[r2SCAN on r2SCAN+rVV10 geometries] bare InP(110), surface In atom (bonded to 3 P, and to Cl of the adsorbate; 0.3 Å below the adsorbate-free surface's top heavy atom) beside the adsorbed product of the step TiCl4 → TiCl3* + Cl*, coverage 0.68 per nm² (remark: the product may have lower forms): In Bader charge (ground state) = 1.09 e, final-state Bader charge of In, including the core-hole charge = 1.27 e
[r²SCAN] cadmium(II) telluride, nearest-neighbor Na_Cd–In_Cd pair, charge 0, atom: In with 4 Te at 2.78 to 2.84 Å, part of the defect: net Bader charge on In in the ground state = 0.84 e
[r2SCAN on r2SCAN+rVV10 geometries] Ru(0001) slab with H adatoms in threefold fcc sites at full monolayer coverage, In atom (in a molecule with no bond to the surface; bonded to 3 C) of intact adsorbed InMe3, coverage 0.99 per nm²: In Bader charge (ground state) = 1.17 e
[r²SCAN] CuAu-I ordered InGaAs2 (space group P-4m2), Pd on Ga's site, In and Ga in alternate (001) planes (the real alloy is mostly random), charge +1, atom: In with 4 As at 2.63 to 2.67 Å, 4.0 Å from the defect: net Bader charge on In in the ground state = 0.69 e, Bader charge difference Δq of In (defective minus pristine crystal) = -0.02 e
[r2SCAN on r2SCAN+rVV10 geometries] Si0.5Ge0.5(100)-(2×1) with the dangling bond of every dimer atom saturated by one H, In atom (in C2H6In; bonded to 2 C, and to Si of the surface) of the adsorbed product of the step Si-H* + InMe3 → Si-InMe2* + CH4, coverage 0.82 per nm² (remark: one random arrangement of the alloy; the product may have lower forms): In Bader charge (ground state) = 0.97 e, final-state Bader charge of In, including the core-hole charge = 1.14 e, Bader electrons gained by the adsorbate upon core-hole creation (overestimates the charge transfer) = 0.55
[r²SCAN] excess In atom in non-crystalline Ni55W45, relaxed from the largest voids, mean over sites (remark: a learned potential made the glass): Bader charge of In at the saddle point of the lowest-barrier hop = 0.26 e, In Bader volume in the transition state for the lowest-barrier migration hop = 15.6 Å³, magnetic moment of In at the easiest hop's saddle = 0 μB, distance between In and the closest neighboring atom at the saddle point of the lowest-barrier jump = 2.44 angstrom
[r²SCAN] hexagonal niobium(III) nitride (space group P-6m2), In_N defect: QTAIM atomic charge q(In) = -0.50 e, magnetic moment on the In atom = 0 μB, relaxation volume = 19.7 Å³, nearest In–Nb separation = 2.44 angstrom, nearest In–N separation = 2.95 angstrom
[r²SCAN] W2N (space group I41/amd), In migration by the interstitial mechanism: net atomic charge of In from Bader analysis, lowest-energy state = -0.19 e, magnetic moment of the indium atom in the minimum-energy configuration = 0 μB, ground-state relaxation volume = 30.8 Å³, shortest In-W distance in the lowest-energy state = 2.46 angstrom, shortest In-N distance in the lowest-energy state = 2.79 angstrom
[r2SCAN on r2SCAN+rVV10 geometries] β-Si3N4(10-10) with 4.5 NH2 and 4.5 NH per nm², In atom (bonded to 3 C, and to N of the surface) of intact adsorbed InMe3, coverage 0.76 per nm²: In Bader charge (ground state) = 1.26 e, final-state Bader charge of In, including the core-hole charge = 1.61 e, Bader electrons gained by the adsorbate upon core-hole creation (overestimates the charge transfer) = 0.15
[r²SCAN] cubic hafnium(IV) carbide (space group Fm-3m), vacancy-mediated In diffusion, on Hf's site, paired with a vacancy of Hf: net atomic charge of In from Bader analysis, lowest-energy state = 1.00 e, magnetic moment of the indium atom in the minimum-energy configuration = 0 μB, ground-state relaxation volume = 3.9 Å³, shortest In-C distance in the lowest-energy state = 2.37 angstrom